First-principles data

We ran r²SCAN+rVV10 on the Pm-3m LiTl(100)/Pbca PdS2(001) interface (remark: this method failed a lab check: work of separation) and found that its work of separation is 1.03 J/m².